First-principles data

- Li$_3$AlGa$_2$O$_6$ [Cm, monoclinic], neutral vacant oxygen site (site 2 of 4), vs. pure elements, 36 atoms/cell: r²SCAN defect formation energy 3.3 eV
- Sr$_2$CoAuN [P4/mmm, tetragonal], neutral gold-on-strontium antisite, vs. pure elements, 30 atoms/cell: r2SCAN+rVV10 (remark: doubtful: it includes the strain energy of another functional's geometry) defect formation energy 2.7 eV
- NbTi5Si6 [Immm], neutral Nb-on-Ti antisite (site 1 of 3), 24-atom cell, from the pure elements: MACE-MPA-0 (machine-learned potential) defect formation energy 0.2 eV
- SrIr$_4$Zn$_8$ [C2/m, monoclinic], neutral vacant iridium site, vs. pure elements, 26 atoms/cell: r²SCAN defect formation energy 1.5 eV
- MnN$_4$H$_8$Cl$_2$ (bis(hydrazine)manganese(II) chloride) [C2/m, monoclinic], neutral vacant chlorine site, vs. pure elements, 45 atoms/cell: GGA-PBEsol defect formation energy 4.0 eV
- IrAg$_2$Zn$_5$ [C2/m, monoclinic], neutral nitrogen in an interstitial position, vs. pure elements, 32 atoms/cell: GGA-PBEsol defect formation energy 1.9 eV
- ordered CdSe$_{0.5}$Te$_{0.5}$ [P-4m2, tetragonal], neutral cadmium self-interstitial, vs. pure elements, 32 atoms/cell: GGA-PBEsol defect formation energy 2.0 eV
- Rb$_2$Ag$_2$ZrSe$_2$Te$_2$ [C2, monoclinic], neutral vacant rubidium site, vs. pure elements, 36 atoms/cell: r2SCAN+rVV10 (remark: doubtful: it includes the strain energy of another functional's geometry) defect formation energy 3.3 eV
- In$_6$AlPSb$_6$ [P1, triclinic], neutral vacant antimony site (site 6 of 6), vs. pure elements, 28 atoms/cell: GGA-PBEsol defect formation energy 2.2 eV
- Al$_6$As$_5$Sb [P3m1, trigonal], neutral arsenic-on-aluminum antisite (site 4 of 6), vs. pure elements, 48 atoms/cell: r²SCAN defect formation energy 2.6 eV
- Mg2AgGa8 [P4/mmm], neutral Ag-on-Ga antisite (site 2 of 3), 33-atom cell, from the pure elements: HSE06 (remark: doubtful: it includes the strain energy of another functional's geometry) defect formation energy -0.2 eV
- La2Ir3RhGe4 [P-4m2], neutral Ge vacancy (site 1 of 3), 30-atom cell, from the pure elements: optB88-vdW (remark: doubtful: it includes the strain energy of another functional's geometry) defect formation energy 1.5 eV
- MoCr$_4$Ir [F-43m, cubic], neutral vacant molybdenum site, vs. pure elements, 24 atoms/cell: r²SCAN defect formation energy 3.5 eV
- MgPb$_3$S$_3$Se [R3m, rhombohedral], neutral vacant selenium site, vs. pure elements, 32 atoms/cell: LDA (remark: doubtful: it includes the strain energy of another functional's geometry) defect formation energy 2.3 eV
- ordered Cd$_{0.2}$Zn$_{0.8}$Te [Cm, monoclinic], neutral vacant tellurium site (site 2 of 5), vs. pure elements, 30 atoms/cell: r2SCAN+D4 (remark: doubtful: it includes the strain energy of another functional's geometry) defect formation energy 2.8 eV
- Hg$_2$NbF$_6$ [P-31m, trigonal], neutral vacant mercury site, vs. pure elements, 27 atoms/cell: HSE06 (remark: doubtful: it includes the strain energy of another functional's geometry) defect formation energy 0.2 eV
- Sc$_4$InC$_2$S [P-6m2, hexagonal], neutral nitrogen in an interstitial position, vs. pure elements, 32 atoms/cell: GGA-PBEsol defect formation energy -0.7 eV
- MgZn$_5$SeTe$_5$ [P3m1, trigonal], neutral zinc self-interstitial, vs. pure elements, 36 atoms/cell: PET-OMat-S (machine-learned potential) defect formation energy 1.7 eV
- Zr$_2$PdSi$_2$ [Immm, orthorhombic], neutral palladium-on-silicon antisite, vs. pure elements, 35 atoms/cell: HSE06 (remark: doubtful: it includes the strain energy of another functional's geometry) defect formation energy 1.2 eV
- Sc$_4$SnBiN$_2$ [P-6m2, hexagonal], neutral bismuth-on-tin antisite, vs. pure elements, 32 atoms/cell: HSE06 (remark: doubtful: it includes the strain energy of another functional's geometry) defect formation energy 0.4 eV
- BaCaSb [P4/nmm, tetragonal], neutral vacant antimony site, vs. pure elements, 24 atoms/cell: GGA-PBEsol defect formation energy 3.4 eV
- K$_5$PdO$_2$Br [P4/mmm, tetragonal], neutral palladium-on-bromine antisite, vs. pure elements, 36 atoms/cell: LDA (remark: doubtful: it includes the strain energy of another functional's geometry) defect formation energy 5.3 eV
- SiAs2, neutral Si vacancy (site 2 of 2) in a sheet, 48-atom cell, As-rich: SevenNet-l3i5 (machine-learned potential) defect formation energy 1.0 eV
- monoclinic LaAlGeO5 [C2/c], Vac_O⁰ defect (next to 1 Ge), 48-atom cell, from the pure elements: GGA-PBEsol defect formation energy 3.6 eV